Within HSE06 on r²SCAN geometries, an O atom (bonded to 3 In and 1 Ga; 3.29 Å from the defect) at interstitial H (charge -1; as H on metal; nearest metals Zn at 1.7 Å, In at 1.9 Å, Zn at 2.4 Å, In at 3.1 Å and Ga at 3.5 Å) in InGaZnO<sub>4</sub> with an amorphous structure (remark: such values missed their lab check; a learned potential made the glass; usually not the lowest form at this charge; the sign means little, as η is near 1) is found to have a quadrupole coupling C_Q of ¹⁷O of -2.34 MHz.